| Formula | Symmetry | expt. | Theory | Formation enthalpy [eV/atom] |
|---|---|---|---|---|
| Sc6Ni16Si7 | Fm-3m, no. 225 | - | r²SCAN | -0.77 |
| Sb2SeS2 | R-3m, no. 166 | - | HSE06+D3 | -0.21 |
| Ag2SnTe2S | Cc, no. 9 | - | HSEsol | -0.20 |
| CuGeAsTe | I212121, no. 24 | - | r2SCAN+rVV10 | -0.04 |
| MgAl2GeN4 | I-42m, no. 121 | - | r²SCAN | -1.15 |
| Ba6CuAg | P-31c, no. 163 | - | r²SCAN | -0.03 |
| SnSb3 | R-3m | - | r²SCAN | 0.01 |
| K3Nb8O21 | P63/mcm | - | r²SCAN | -2.84 |
| smithsonite (zinc carbonate) | - | formation enthalpy -818 kJ/mol (298 K) | r2SCAN+rVV10 | -1.62 |
| InSbSe | Pm, no. 6 | - | r2SCAN+rVV10 | -0.41 |
| CaBi2 | C2/m, no. 12 | - | r2SCAN+rVV10 | -0.50 |
| Hf3Zr2Si4 | P21/c | - | r²SCAN | -0.92 |